Calculated properties

With r2SCAN+D3(BJ)-ATM, we obtain for the neutral point defect Va(Au) in Rb4AuICl2 (P2/m) (32 atoms per supercell, pure elements as reference) (remark: doubtful: it includes the strain energy of another functional's geometry) a formation energy E_f of 0.71 eV.
With PBEsol, we obtain for the neutral point defect Ge(Au) (4-fold site) in Ba2Au3Ga4Ge (P-4m2) (30 atoms per supercell, pure elements as reference) a formation energy E_f of 0.15 eV.
With r2SCAN, we obtain for a (100) slab of CaCo2SiP (I4mm) (thickness t = 5.7 Å) a surface energy γ of 1.78 J m-2.
Calculations on AgIn2BiTe2 (I-4m2) with PBEsol yield a modulus of rigidity (Hill average) of 14.17 GPa, an E_Hill of 38.11 GPa, a c11 of 63.67 GPa, a c12 of 24.74 GPa, a c13 of 35.03 GPa and a c33 of 52.11 GPa.
With HSE06, we obtain for MgPbSn4Se6 (P2/m) a computed E_gap (HOMO-LUMO) of 0.023 eV.
With r2SCAN+SOC, we obtain for a (100) slab of V2MoAu (P4/nmm) (thickness t = 9.2 Å) an electron work function of 4.02 eV.
Calculations on a neutral La-on-Zn antisite (site 3 of 3) in La2CuZn4Al3 (P-4m2) (30-atom cell) with LDA yield a mean density of states in a window of roughly ±0.4 eV centred on E_F of 0.450 states/eV per atom.
With BEEF-vdW, we obtain for a (10-10) slab of CoSn (roughly 10 Å in thickness, outermost Sn sites occupied by Si) a mean density of states in a window of roughly ±0.2 eV centred on E_F of 0.935 states/eV per atom, a spin polarization around the Fermi energy of -43.88 % and a maximum spin magnetic moment on a single atom of 0.544 μB.